| Formula | Symmetry | Functional | Magnetic moment per atom [μB/atom] |
|---|---|---|---|
| Li2AuGa | F-43m | DFT-r2SCAN | 0.00 |
| tin ditelluride | P-3m1 | r2SCAN+rVV10 | 0.00 |
| RbLa2Mn2O7 | I4/mmm | DFT-r2SCAN | 0.00 |
| BiGa2Se4 | P4/nnc | r2SCAN+rVV10 | 0.00 |